1. LaIrPoO$_{6}$ in P312: PET-MAD-S 1.6 (machine-learned potential) (remark: without LO-TO splitting) top optical phonon 625 cm-1
2. pyrochlore scandium disilicate in Fd$\bar{3}$m, (111) biaxial strain, ε$_{∥}$ = -3%, ε$_{⊥}$ = 0: r²SCAN (remark: without LO-TO splitting) top optical phonon 974 cm-1
3. HgZnSeS in Cc, -2.4% [010] uniaxial strain: MACE-MPA-0 (machine-learned potential) (remark: without LO-TO splitting) top optical phonon 271 cm-1
4. CuAu-ordered copper aluminum diselenide in P$\bar{4}$m2: r2SCAN+D3(BJ) (remark: without LO-TO splitting) top optical phonon 379 cm-1
5. La$_{2}$Fe$_{2}$Al$_{2}$C in C2/m, (001)-plane biaxial strain: +0.8%: HSE (remark: without LO-TO splitting) top optical phonon 804 cm-1
6. Ag2Se in P-3m1: HSE (remark: without LO-TO splitting) top optical phonon 105 cm-1
7. Zr$_{2}$VB$_{4}$ in Immm, (001)-plane biaxial strain: +1.2%: PET-OMAD-S (machine-learned potential) (remark: without LO-TO splitting) top optical phonon 900 cm-1
8. SrPt$_{2}$Zn$_{3}$ in P6/mmm, shear strain of +2.25% between the [11$\bar{2}$0] and [1$\bar{1}$00] directions: PET-MAD-S 1.6 (machine-learned potential) (remark: without LO-TO splitting) top optical phonon 227 cm-1
9. Fr$_{2}$ZnF$_{5}$ in P4/mmm, -1% [110] uniaxial strain: r²SCAN (remark: without LO-TO splitting) top optical phonon 474 cm-1
10. Cd$_{4}$ZnS$_{4}$Se in R3m: GGA-PBEsol (remark: without LO-TO splitting) top optical phonon 318 cm-1
11. ScZrN2 in P4/mmm, -1.5% uniaxial strain along [110]: PET-OMAD-S (machine-learned potential) (remark: without LO-TO splitting) top optical phonon 571 cm-1
12. ScGe$_{2}$GaSeS$_{4}$ in Cm: MACE-MPA-0 (machine-learned potential) (remark: without LO-TO splitting) top optical phonon 300 cm-1
13. Ga5N3P2 in R3m: r²SCAN (remark: without LO-TO splitting) top optical phonon 655 cm-1
14. Zr$_{4}$BN$_{3}$ in Pm$\bar{3}$m: r²SCAN (remark: without LO-TO splitting) top optical phonon 572 cm-1
15. TaNb$_{6}$In in Pm$\bar{3}$: SevenNet-0 (machine-learned potential) (remark: without LO-TO splitting) top optical phonon 206 cm-1
16. BaIn$_{2}$O$_{4}$ in I4$_{1}$/amd, at the lattice parameters of BaAu$_{2}$O$_{4}$: GGA-PBEsol (remark: without LO-TO splitting) top optical phonon 608 cm-1